Calculated properties

amorphous In-Ga-Zn-O (In:Ga:Zn = 2:1:2), In atom (bonded to 6 O at 2.08 to 2.43 Å), no defects, quench #7 by r²SCAN with semicore states (remark: such values missed their lab check, which had only other elements; a learned potential made the glass) => quadrupole coupling constant C_Q of ¹¹⁵In -245 MHz
post-reaction complex of the gas-phase protolysis RuF₅ + H₂O₂ → Ru(OOH)F₄ + HF, 2S + 1 = 4 by ωB97X-D3(BJ) => entropy difference ΔS vs. free reactants (298 K, 1 bar) -153.3 J/(mol K), overall charge on the first reactant's atoms by Hirshfeld (stockholder) partitioning -0.36 e, integrated spin density on the atoms of reactant 1 2.06
hexagonal BN, pair made of a Mg dopant on a B site and an interstitial H atom (Mg_B–Hᵢ), at the measured lattice, charge +1, spin 1/2, about C1 symmetry, nucleus: B with 3 N at 1.44 Å, 1.44 Å from the atom with the most spin by DD-PBE0 on HSE06 geometries => ¹¹B isotropic HFCC -18.4 MHz, A_dip(¹¹B) (A∥ = A_iso + 2A_dip) 3.39 MHz, nuclear quadrupole coupling constant of ¹¹B 3.76 MHz, atomic spin population (Voronoi partitioning) -0.002 electrons
Si dangling bond (backed by three C) with N in place of the Si near the interface of SiO2 on the polar faces of 4H-SiC (model 2), 0.8 Å inside 4H-SiC from interface 1, SiO₂/4H-SiC on the (0001) Si face by hybrid DFT (HSE06) (remark: one site in one model; one charge is only metastable; this method missed its lab check) => thermodynamic transition level ε(+2/+1) relative to the 4H-SiC valence band maximum -0.34 eV, thermodynamic transition level ε(0/-1) relative to the 4H-SiC valence band maximum 3.31 eV, thermodynamic transition level ε(-1/-2) relative to the 4H-SiC valence band maximum 3.43 eV
zinc-blende InAs (F-43m), Pb on In's site, charge +1, no free-carrier scattering, 1e20 defects/cm³, 300 K, relaxation-time approximation by PBEsol (partly with r²SCAN force constants) + T-matrix and Boltzmann transport (remark: the same calculation in r2SCAN missed its lab check on dopants that give free carriers; the defect's scattering is probably a little low; the host's gap nearly or wholly closes in this functional) => frequency below which phonons contribute 50% of κL 0.93 THz, cutoff phonon mean free path for 50% accumulation of κ_lat 290 nm
CuAl2 (I4/mcm), Co migration by the vacancy mechanism, starting from Co on Al's site and a vacancy of Al, whose lowest pair has Co moved to Cu's site by RPBE on r²SCAN geometries (remark: not checked against measurements; activation energies built on it missed their lab check) => 3D migration barrier 1.14 eV, highest saddle-point energy for solute jumps, relative to the most stable solute–vacancy pair 1.14 eV
Ge(100)-(2×1), with one H on each dimer atom, after replacing 1.6 H per nm² by F, reaction H(surface) + HF(g) → F(surface) + H2(g), 1.28 nm² cell by RPBE//r²SCAN+rVV10 (remark: r2SCAN+rVV10 missed its lab check on metals) => coverage-averaged reaction energy, 0 → this coverage -0.29 eV, coverage-averaged reaction energy, 0.8 nm⁻² → this coverage -0.31 eV
solid SnF₄ (I4/mmm), etch reaction SnF4(s) + en(g) → SnF4(en)(g) (en = ethylenediamine) by r²SCAN+rVV10 => overall reaction energy per atom removed -0.35 eV
bare C54-TiSi2(001), surface Ti atom (bonded to 8 Si, and to Cl and W of the adsorbate; level with the adsorbate-free surface's top heavy atom; one of 2 alike) beside intact adsorbed WCl5, coverage 0.64 per nm² by RPBE ΔSCF on r²SCAN+rVV10 geometries (remark: its lab check passed, but had no case like this; the thin slab distorts; the surface is metastable, as it has a lower form; its calibration, in a metal, may not carry over; at best metastable, as a reacted form is lower) => Ti 2p3/2 binding energy (referenced to the Fermi level, calibrated to one measured line) 454.00 eV
reaction Ni(CH2CHCH2)(Cp)* → Ni(Cp)* + CH2CHCH2* on Ni-terminated δ-Ni2Si(100) (axes b < a < c) by optB88-vdW//rev-vdW-DF2 (remark: the same calculation in rev-vdW-DF2 missed its lab check; an adsorbate's ring lies on the surface, and has nearly left its metal; the saddle is mainly another motion than the bond's breaking) => activation barrier relative to the adsorbed reactant 0.14 eV
Si_db (back-bonded to two Si and one O) in the vicinity of the interface of HfO₂/SiO₂ on a Si(001) substrate (model no. 2), 0.5 Å into the Si from interface 1, the upper (001) face of Si against SiO2, total charge 0, reaction: Si• + HF → Si-F + H by HISS (remark: one path at one site in one model; an end point may not be fully relaxed; not checked against measurements) => reaction energy at infinite separation of reactants and products -0.40 eV
a-In-Zn-O (cation ratio In:Zn = 5:1), O atom (neighbours In at 2.10 Å (which has 5 O), In at 2.12 Å (5 O), In at 2.30 Å (6 O), In at 2.31 Å (5 O); 2.43 Å from the defect) at an O vacancy (charge 0; the missing O was bonded to 4 In; nearest metals In at 1.9 Å, In at 2.3 Å, In at 2.5 Å, In at 2.7 Å and Zn at 3.1 Å) by DFT (r2SCAN) (remark: not checked against measurements; a learned potential made the glass; it may ionize in a larger cell; with the core hole its sign may differ) => O 1s XPS binding energy shift (initial-state approximation) referenced to the mean of all O sites in the defect-free film 0.20 eV, initial-state chemical shift of the O 1s XPS binding energy from the same atom's defect-free value 0.45 eV
GaAs, vanadium dopant on a Ga site, most stable geometry for each charge state by hybrid DFT (HSE06) => relaxation volume for q = -1, EF at the VBM 4.7 Å³, relaxation volume for q = -1, EF at the CBM -14.0 Å³, sensitivity of the defect formation energy to biaxial tensile strain in the (001) plane, charge state -1, electron chemical potential at the VBM -25 meV/%, strain sensitivity of the defect formation energy under [110] uniaxial tensile stress, signed minimum over orientations (q = -1, Fermi level at VBM) -25 meV/%, max. dE_f/dε over orientations (uniaxial stress ∥ [110], tensile ε > 0, q = -1, EF = E_VBM) 1 meV/%
α-quartz SiO2 (P3221), Os on Si's site, charge +2, spin 1, about C2 symmetry, nucleus: O with 2 Si at 1.59 to 1.64 Å, 3.52 Å from the atom with the most spin, mean of 2 alike by hybrid DFT (HSE06) (remark: the ground state is unsure) => ¹⁷O isotropic hyperfine coupling constant -0.68 MHz, axial component of the ¹⁷O hyperfine tensor, (A∥ − A_iso)/2 -0.47 MHz, oxygen-17 quadrupole coupling constant (QCC) -5.22 MHz, asymmetry of the EFG tensor 0.35, atomic spin population (Voronoi partitioning) 0.003 electrons, p contribution to the site's PAW-sphere spin magnetisation 0.003 electrons
a-HfO₂ (6.7 OH/nm²), C atom (bonded to 3 H and O; one of 4 alike) of intact adsorbed Ti(OMe)4, adsorbed at an areal density of 0.84/nm² by PBEsol ΔSCF on r²SCAN+rVV10 geometries (remark: its lab check passed, but had no case like this; one small patch, and a learned potential made the glass; a bond of the surface opens) => C 1s core-level binding energy (CLBE, from the surface's pre-adsorption vacuum level, aligned to one measured peak) 290.50 eV
Si(100)-(2×1), with one F on each dimer atom, N atom (in C9H17HfN2; bonded to 2 C and Hf; one of 2 alike) of reacted HfCp(NMe2)3 (split into C9H17FHfN2 (with F from the slab, with no bond to the surface) and C2H6N (on Si)), coverage 0.85 per nm² by r²SCAN+rVV10 (remark: other products may be lower) => d_N-C 1.45 angstrom, d_N-Hf 2.04 angstrom, height along the surface normal, measured from the adsorbate-free slab's topmost heavy atom 3.7 angstrom
gaseous Ti(NHtBu)(OMe)3, name: (tert-butylamido)trimethoxotitanium by ωB97X-D3(BJ) => maximum O-Ti-O angle 112 deg
transition state of the gas-phase protolysis Rh(EtCp)(chd) + PH3 → Rh(PH2)(chd) + EtCpH, singlet path; EtCpH: 1-ethylcyclopentadiene, chd: 1,3-cyclohexadiene by ωB97X-D3(BJ) => magnitude of the imaginary wavenumber 1248 cm-1, overall charge on the first reactant's atoms by Hirshfeld (stockholder) partitioning 0.03 e
ZrSiO₄ (I4₁/amd), pair made of a La dopant on a Zr site and an interstitial H atom (La_Zr–Hᵢ), spin-1 center in the +2 charge state, symmetry close to C1 by DD-PBE0 on HSE06 geometries (remark: the defect's images may have set the spin's place) => spin population summed over all H atoms 0.00 electrons, spin population summed over all La atoms 0.01 electrons, spin population summed over all O atoms 2.06 electrons, spin population summed over all Si atoms -0.03 electrons, spin population summed over all Zr atoms -0.04 electrons
4H-SiC (P6₃mc), pair made of a Si-on-C antisite and a Si-on-C antisite (SiC–SiC), 4H polytype, charge +2, on the C site with 4 Si at 1.88 to 1.90 Å, atom: C with 4 Si at 1.89 to 1.92 Å, 3.3 Å from the defect by r²SCAN ΔSCF (remark: such values missed their lab check) => C 1s core-level shift relative to the same site in the perfect crystal 0.97 eV, C 1s core-level binding energy shift relative to the average over C sites in the perfect crystal 0.94 eV, initial-state component of the carbon 1s XPS chemical shift, referenced to the same crystallographic site in the defect-free host 1.17 eV, ΔEB(C 1s) due to final-state effects (vs. the same site in the pristine host) -0.20 eV
the third transition state in the aqueous cleavage of the In-O bond of [In(OH)3-OSi(OH)3]⁻ (a cluster model of a silicate of In) by HF2⁻, 3 further explicit waters, etchant at 1 mol/L, a path on which the metal first binds the new group; at this point: In-O breaks and 2 H transfers by ωB97M-V/SMD//B3LYP-D4 (remark: continuum solvation is poor at so high a charge) => Wiberg bond index of the In–O bond to the leaving group 0.20, IAO net charge q(In) of the central atom 1.55 e, leaving O atom charge (IAO) -0.95 e
Si dangling bond backed by two O and one Si near the SiO₂/Si(110) interface, 1.4 Å into the amorphous SiO2 from interface 1, total charge 0, reaction: Si-H + NH3 → Si-NH2 + H2 by hybrid DFT (HSE06) (remark: one path at one site in one model; an end point may not be fully relaxed; more than one step, with one saddle converged; not checked against measurements) => back-reaction barrier, Eb,rev 2.04 eV
bare ruthenium (0001) substrate, band of the antisymmetric W-F stretch of F bonded to Ru and W (the higher in wavenumber of 2 such; one mode per cell) at the reacting site after the step WF6 → WF5* + F*, cell covering 1.0 square nanometres by rev-vdW-DF2 (remark: such values missed their lab check in r2SCAN+rVV10; the product may have lower forms) => harmonic frequency ω 465 cm-1
SiH3Cl adsorbed on Ru/Si-terminated CsCl-type RuSi(110) precovered with 6.2 CO per nm², 0.97 nm² of surface per periodic cell by optB88-vdW//rev-vdW-DF2 (remark: the same calculation in rev-vdW-DF2 missed its lab check on clean surfaces; it may split as it lands) => ΔE_ads (negative for stable adsorption) -0.90 eV
alpha-Al₂O₃ (R3̄c), Ta dopant on an Al site (TaAl), charge -3, spin 1/2, about C1 symmetry, nucleus: Al with 4 O at 1.80 to 2.12 Å, 2.67 Å from the atom with the most spin by hybrid DFT (HSE06) (remark: this charge is never the stable one) => quadrupole coupling constant CQ(²⁷Al) 9.13 MHz, asymmetry of the EFG tensor 0.72, atomic spin population (Voronoi partitioning) 0.042 electrons, l = 0 projected spin population in the atom's PAW sphere 0.002 electrons, p contribution to the site's PAW-sphere spin magnetisation 0.007 electrons, d-orbital spin population in the atom's PAW sphere 0.005 electrons
reaction SiH₄* + Cl* → SiH₃* + HCl* on Si-terminated tetragonal MoSi₂(112) precovered with 4.8 Cl per nm², 1.24 nm² of surface per periodic cell by harmonic transition-state theory on r²SCAN+rVV10//rev-vdW-DF2 (remark: the same calculation in rev-vdW-DF2 missed its lab check on clean surfaces' barriers; the surface itself rearranges; the layer rearranges into a higher form than its reference, and a lower one may exist) => log10 k_fwd (s⁻¹ per site, unit coverages) at 200 °C -3.0, log10 k_fwd (s⁻¹ per site, unit coverages) at 300 °C -0.3, log10 k_fwd (s⁻¹ per site, unit coverages) at 400 °C 1.5, log10 of the reverse rate coefficient in s⁻¹ per surface site at 300 °C, for unit coverages of the reacting species 5.0
β-Si3N4(0001) with 6.0 NH2 and 6.0 NH per nm², band of the antisymmetric N-H stretch of weakly hydrogen-bonded NH2 bonded to Si (3 modes per cell) at the reacting site before the step N-H* + RuCp2 → N-Ru(C5H5)* + CpH, 1.5 nm² cell by rev-vdW-DF2 => mean bond distance of the stretching bonds 1.021 angstrom
gaseous MoBr2(CO)3, name: dibromotricarbonylmolybdenum by G0W0@ωB97X-D3(BJ)//ωB97X-D3(BJ) (remark: not checked against measurements; a ground state's spin is unsure) => EB of occupied level 1 (numbered from the HOMO, degenerate levels grouped) 8.6 eV, EB of occupied level 2 (numbered from the HOMO, degenerate levels grouped) 9.0 eV, EB of occupied level 3 (numbered from the HOMO, degenerate levels grouped) 10.5 eV, EB of occupied level 4 (numbered from the HOMO, degenerate levels grouped) 11.1 eV, EB of occupied level 5 (numbered from the HOMO, degenerate levels grouped) 11.2 eV, EB of occupied level 6 (numbered from the HOMO, degenerate levels grouped) 11.3 eV
bare Ti(0001) slab, O atom (in C4MoO4; bonded to C, and to 3 Ti of the surface; one of 3 alike) of reacted Mo(CO)6 (split into C4MoO4 (on Ti), C (on Ti), O (on Ti) and CO (on Ti)), adsorbed at an areal density of 0.84/nm² by RPBE ΔSCF on r²SCAN+rVV10 geometries (remark: its lab check passed, but had no case like this; other products may be lower) => O 1s binding energy (referenced to the Fermi level, calibrated to one measured line) 532.09 eV
gaseous GaMe3(CO), name: carbonyltrimethylgallium by G0W0@ωB97X-D3(BJ)//ωB97X-D3(BJ) => EB of occupied level 1 (numbered from the HOMO, degenerate levels grouped) 9.6 eV
subsurface N_i in Mo(111), N coverage 9.7 atoms/nm² (5 per cell), most weakly bound atom at its most stable subsurface site within 2.15 Å of the surface, the rest staying adsorbed by r²SCAN+rVV10 on rescaled rev-vdW-DF2 geometries (remark: the same calculation in rev-vdW-DF2 missed its lab check on pure metals; the layer reconstructs the surface, and other reconstructions may be lower; metastable, as a structure with one of the layer's atoms under the surface lies lower) => energy difference ΔE with respect to N at the surface adsorption site 0.92 eV
Ga-site vacancy close to the SiO₂/GaN(11̄00) interface, 6.3 Å into the GaN from interface 1, site bonded to 4 N by TASK (remark: one site in one model; a broken-symmetry spin state; the same calculation in HSE06 missed its lab check) => spacing of the (q/q−1) and (q+1/q) charge transition levels, U_eff = ε(q/q−1) − ε(q+1/q), at q = 0 0.86 eV